First-principles data

NiSi (nickel monosilicide) (space group Pmmn), (010)-oriented surface, half a plane of NiSi termination above NiSi
functional: r2SCAN meta-GGA
work function: 4.87 eV
expt.: NiSi (Pnma): work function 4.84 eV (approximate value)

LiZnN (space group F-43m), (311) surface, ending in half a plane of Li over N
functional: r2SCAN meta-GGA
work function: 3.18 eV

Sc2Si9B36C (space group Cm), (20-1)-oriented surface, half a plane of Sc termination above Si3B3C
functional: r2SCAN meta-GGA
work function: 4.39 eV

57R-silicon carbide, (01-12)-oriented surface, SiC (out of Si4C4) termination above half a plane of Si4C4, Si3C3 (out of Si4C4), Si2C2 (out of Si3C3) and Si4C4
functional: r2SCAN meta-GGA
work function: 4.75 eV
expt.: SiC (hexagonal (listed as wurtzite), P63mc): work function 4.4 eV

Sr3Pd2Sn4 (space group C2/m), (20-1) surface, ending in Pd over Sr
functional: r2SCAN meta-GGA
work function: 3.62 eV

NaCl-type lanthanum antimonide, (111)-oriented surface, half a plane of La termination above Sb
functional: r2SCAN+rVV10
work function: 1.96 eV

TaMnGe (space group P-62m), (10-10)-oriented surface, half a plane of Mn termination above Ge
functional: r2SCAN meta-GGA
work function: 4.19 eV

TiNbIr2 (space group P4/mmm), (001)-oriented surface, half a plane of Ti termination above Ir
functional: r2SCAN meta-GGA
work function: 2.80 eV

PrMn2Si2 (space group I4/mmm), (001)-oriented surface, half a plane of Pr termination above Si
functional: r2SCAN meta-GGA
work function: 2.41 eV

DyPdZn (space group P-62m), (11-21)-oriented surface, PdZn termination above Dy
functional: r2SCAN meta-GGA
work function: 3.77 eV

Ba2LaB18 (space group P4/mmm), (113)-oriented surface, 9 B termination above Ba2La
functional: r2SCAN meta-GGA
work function: 3.83 eV

Ba4InP4 (space group P42/nmc), (001)-oriented surface, half a plane of In termination above 2 Ba
functional: r2SCAN+rVV10
work function: 3.51 eV

LiRuIn2 (space group Fm-3m), (100)-oriented surface, half a plane of In termination above LiRu
functional: r2SCAN meta-GGA
work function: 3.59 eV

LaCrSb3 (space group Pbcm), (010) surface, ending in Sb over half a plane of La2Sb2 and 2 Sb
functional: r2SCAN+rVV10
work function: 4.06 eV

YIr3Ga2 (space group P6/mmm), (0001)-oriented surface, YGa2 termination above 3 Ir
functional: r2SCAN meta-GGA
work function: 4.12 eV

BaInP (space group Pnma), (100)-oriented surface, In termination above In
functional: r2SCAN+rVV10
work function: 3.80 eV